DFT results

revTPSS gives InSbO4 (I-4) (remark: doubtful: it includes the strain energy of another functional's geometry) a heat of formation of -1.16 eV/atom.
DFT-r2SCAN gives Rh4Ga3Ge (P4/mmm) a heat of formation of -0.61 eV/atom.
PBEsol+D3(BJ) gives Rb2TlInTe2 (Pm) (remark: doubtful: it includes the strain energy of another functional's geometry) a heat of formation of -0.51 eV/atom.
AM05 predicts that Cu2IrMg (P4/mmm) (remark: doubtful: it includes the strain energy of another functional's geometry) has a heat of formation of -0.06 eV/atom.
PET-OMAD-S (machine-learned potential) gives L21 TiRu2Al a heat of formation of -0.77 eV/atom.
DFT (LDA) gives KBrCl2 (R-3m) a heat of formation of -1.29 eV/atom.
PET-MAD-S 1.6 (machine-learned potential) gives Zn5S3Se2 (R-3m) a heat of formation of -0.64 eV/atom.
DFT-PBEsol gives RbCs2P (Fm-3m) a heat of formation of -0.12 eV/atom.
DFT-r2SCAN predicts that Fe6SnPb5 (Imm2) has a heat of formation of 0.27 eV/atom.
MS1 gives TiAu3 (Pm-3m) (remark: doubtful: it includes the strain energy of another functional's geometry) a heat of formation of -0.27 eV/atom.
BEEF-vdW predicts that KNaMg2P2 (P4mm) has a heat of formation of -0.64 eV/atom.
r2SCAN+SOC gives Cs2Pb2BrCl5 (Cm) a heat of formation of -1.68 eV/atom.
DFT-r2SCAN predicts that In3Al3N2Sb4 (P3m1) has a heat of formation of 0.07 eV/atom.
rev-vdW-DF2 gives Sn2GeSi7 (Imm2) a heat of formation of 0.12 eV/atom.
optB88-vdW gives HfPtSSe3 (Pm) a heat of formation of -0.92 eV/atom.
r2SCAN+SOC predicts that NaLi2F3 (Immm) has a heat of formation of -3.05 eV/atom.
DFT-HSE06 predicts that NaAgSeTe2 (C2/c) has a heat of formation of -0.32 eV/atom.
MACE-MPA-0 (machine-learned potential) predicts that Ti2Pt (I4/mmm) has a heat of formation of -0.73 eV/atom.
DFT-HSE06 predicts that CsBrF2 (P6_3/mmc) has a heat of formation of -1.83 eV/atom.
PET-MAD-S 1.6+D3(BJ) (machine-learned potential) predicts that NaAlP2Se3S3 (P1) has a heat of formation of -0.72 eV/atom.
DFT-r2SCAN gives Hf2Ta3Pt (R-3m) a heat of formation of -0.38 eV/atom.
DFT (LDA) predicts that CaRhNiSi2 (I-4m2) has a heat of formation of -0.85 eV/atom.
BLYP predicts that Zr3Ag2PdAl3 (P-62m) has a heat of formation of -0.45 eV/atom.
DFT-PBEsol gives InAl4N2As3 (I-4m2) a heat of formation of -0.42 eV/atom.